Simulation summary

We ran HSE on a Cd dopant on an Au site in AuBe₁₂ [I4/mmm] (1 out of 4) and found that its near-Fermi-level density of states (DOS, window half-width ≈ 0.4 eV) is 0.207 states/eV per atom.
When a Bi dopant on a Sb site (site 1 of 2) in Sb₅Sc₈Sn [I4̄] (1 out of 10) is calculated with HISS (remark: doubtful: the cells may differ in a second way, such as a distortion that only some of them made, so their differences needn't come from the stated change), the near-Fermi-level density of states (DOS, window half-width ≈ 0.4 eV) is 0.757 states/eV per atom.
When an As dopant on a Sb site in Ga₃Hf₃Sb₃Ti₇ [P6̄2m] (1 out of 6) is calculated with GGA-PBEsol, the near-Fermi-level density of states (DOS, window half-width ≈ 0.4 eV) is 0.740 states/eV per atom.
We ran GGA-PBEsol on a Se dopant on a S site (next to 1 Ca and 3 Mo) in Chevrel phase CaMo₆S₈ (1 out of 16) and found that its near-Fermi-level density of states (DOS, window half-width ≈ 0.4 eV) is 0.521 states/eV per atom.
We ran GGA-PBEsol on CSTi₃ [Cmcm] and found that its near-Fermi-level density of states (DOS, window half-width ≈ 0.4 eV) is 0.465 states/eV per atom.
When neutral Co on the Si site (next to 5 Co, 2 Fe and 6 Si) in Co₃FeSi₄ [R3] (cell size N_atoms = 32) is calculated with r2SCAN+rVV10, the near-Fermi-level density of states (DOS, window half-width ≈ 0.4 eV) is 0.403 states/eV per atom, the spin polarization P close to the Fermi level is -35.77 %, the net magnetic moment of the simulation cell (spin only) is 11.62 μB and the highest spin moment of any atom is 1.825 μB.
We ran HISS on an Au dopant on a Rh site (site 4 of 4) in Pt₄Rh₇Ru [P3̄m1] (3.57% Au doping) and found that its near-Fermi-level density of states (DOS, window half-width ≈ 0.4 eV) is 0.890 states/eV per atom.
We ran rVV10 on a neutral B-on-Co antisite in MgScCo4B4 [P4/mmm] (40-atom cell) and found that its near-Fermi-level density of states (DOS, window half-width ≈ 0.4 eV) is 0.469 states/eV per atom.